First-principles data

r2SCAN+D3(BJ) run on ScNbSn in P4/nmm, No. 129 finished: formation energy = -0.5 eV/atom
MACE-MPA-0 (machine-learned potential) run on BaAgAu2Zn in I-4m2, No. 119 finished: formation energy = -0.4 eV/atom
GGA-PBEsol run on CdZn2SSe2 in I-4m2 finished: formation energy = -0.7 eV/atom
optB88-vdW run on ZrTaGa4Al6 in I-42m, No. 121 finished: formation energy = -0.2 eV/atom
r²SCAN run on Cd5BeS4Se2 in Pmm2 finished: formation energy = -0.8 eV/atom
r²SCAN run on W2Co in Fmmm, No. 69 finished: formation energy = 0.2 eV/atom
GGA-PBEsol run on Y2SnMoO8 in I-4 finished: formation energy = -2.7 eV/atom
AM05 run on KSnH in Ama2, No. 40 finished: formation energy = -0.2 eV/atom
GGA-PBEsol run on ordered Zn0.25Cd0.75O in Pm-3m, No. 221 finished: formation energy = -1.1 eV/atom
GGA-PBEsol run on CaNiRuGe2 in I-4m2 finished: formation energy = -0.6 eV/atom
r²SCAN run on CsRbLiGaH6 in P3m1, No. 156 finished: formation energy = -0.3 eV/atom
AM05 run on Zr2WN3 in Immm, No. 71 (remark: doubtful: it includes the strain energy of another functional's geometry) finished: formation energy = -1.2 eV/atom
r2SCAN+D3(BJ) run on Ba3LaY3O9 in R3, No. 146 (remark: doubtful: it includes the strain energy of another functional's geometry) finished: formation energy = -3.5 eV/atom
GGA-PBEsol run on K3NaC4N4 in Fmm2, No. 42 finished: formation energy = -0.2 eV/atom
LDA run on InGa3AsSb3 in P3m1 (remark: doubtful: it includes the strain energy of another functional's geometry) finished: formation energy = -0.1 eV/atom
WC run on Ca2La4Sn2CN in I4/mmm, No. 139 finished: formation energy = -0.8 eV/atom
r²SCAN run on ZrSi2C3 in P3m1, No. 156 finished: formation energy = -0.2 eV/atom
GGA-PBEsol run on Mg2CoZn2Cu in C2/m, No. 12 finished: formation energy = -0.1 eV/atom
r2SCAN+rVV10 run on HfGeSe in P4/nmm, No. 129 finished: formation energy = -1.1 eV/atom
BLYP run on Y8Ru2CoNi in P422, No. 89 finished: formation energy = -0.3 eV/atom
GGA-PBEsol run on Zr2Ge in I4/mcm finished: formation energy = -0.8 eV/atom
PET-OMat-S+D3(BJ) (machine-learned potential) run on indium(III) sulfide in I41md, No. 109 finished: formation energy = -0.6 eV/atom; vs observed: In2S3 (I41/amd): formation enthalpy = -356 kJ/mol
optB86b-vdW run on AcLaTl2S4 in P2/m, No. 10 (remark: doubtful: it includes the strain energy of another functional's geometry) finished: formation energy = -1.6 eV/atom
PET-OMat-S (machine-learned potential) run on NiCo2Ga3 in P4/mmm finished: formation energy = -0.3 eV/atom